Formula & Symmetry & System & Method & Remark & Result \\
\hline
W3S4Se2 & Cm & - & RPBE & - & hole mass (harmonic mean over directions) 0.673 m_e \\
gamma′-WCo3 & - & - & DFT-PBE & - & net moment 0.2 μB/atom \\
zinc-blende MgTe (1 1 0) & - & 11.5 Å slab & DFT (LDA) & doubtful: it includes the strain energy of another functional's geometry & surface energy 0.4 J/m2 \\
TiMo2Co2Si3 & Cmcm & - & DFT-PBE & doubtful: the cell and its end members may not have kept one structure & energy of mixing from Ti3Co2Si3 and Mo3Co2Si3 in the Cmcm structure -59.43 meV/atom \\
Ga3PBi2 (1 0 0) & Imm2 & 8.5 Å slab & DFT-PBE & - & calculated smallest direct gap 0.749 eV \\
FeB-type TiSi (0 0 1) & Pnma & 9.9 Å slab & DFT-PBEsol & doubtful: it includes the strain energy of another functional's geometry & surface energy 2.7 J/m2 \\
CuSi2P3 & P3m1 & - & PBE+D3 & - & density of states within about 0.4 eV of the Fermi level 0.372 states/eV per atom \\
wurtzite AlN & P63mc & As substituting for N, 1 in 18 & DFT-PBE & doubtful: it includes the strain energy of another functional's geometry & substitution energy 5.3 eV \\